Simulation summary

ωB97M-V/C-PCM//B3LYP-D4 predicts that OH⁻-mediated Si–O bond scission in the SiO2 model cluster SiF3-OSi(OH)3 in water (4 extra explicit H2O, [etchant] = 1 M, associative alternative to the lowest pathway found) (remark: this method missed its lab check; the vibrations don't confirm a saddle) has a Gibbs energy barrier at 25 °C (largest rise from the reactants or any minimum reached first) of 67.6 kJ/mol.